Within r2SCAN+rVV10, Bi2Sb2Te3Se3 (R3m) is found to have a net magnetic moment of 0.00 μB/atom.

Within r2SCAN, ScSBr (Pmmn) is found to have a net magnetic moment of 0.00 μB/atom.

Within r2SCAN+rVV10, TaPbO4 (P-1) is found to have a net magnetic moment of 0.00 μB/atom.

Mn2Eu2S3I2 (P-3m1) was studied in PBE, where its net magnetic moment equals 0.44 μB/atom.

RhLi2F7 (C2/c) was studied in r2SCAN, where its net magnetic moment equals 0.00 μB/atom.

Within r2SCAN, ZrSrSiO5 (C2/c) is found to have a net magnetic moment of 0.00 μB/atom.

BiAgK2 (P6_3/mmc) was studied in r2SCAN+rVV10, where its net magnetic moment equals 0.00 μB/atom.

Within r2SCAN, Li3AuO4 (Cmmm) is found to have a net magnetic moment of 0.00 μB/atom.

CoBa2KO4 (C2/c) was studied in r2SCAN+U, where its net magnetic moment equals 0.50 μB/atom.

Within r2SCAN+U, Rb2U3O10 (I4/mmm) is found to have a net magnetic moment of 0.00 μB/atom.

RuCrSrBaO6 (F-43m) was studied in PBE, where its net magnetic moment equals 0.00 μB/atom.

Within r2SCAN+rVV10, TlAuCl2 (Pnma) is found to have a net magnetic moment of 0.00 μB/atom.

Within r2SCAN+rVV10, Cu3LiSe3 (P2_1/m) is found to have a net magnetic moment of 0.00 μB/atom.

Ta2TeSe2S (P3m1) was studied in rev-vdW-DF2, where its net magnetic moment equals 0.00 μB/atom.

Within r2SCAN+U, K2V3O5 (Cm) is found to have a net magnetic moment of 0.00 μB/atom.

AgCs2SbI6 (Fm-3m) was studied in r2SCAN, where its net magnetic moment equals 0.00 μB/atom.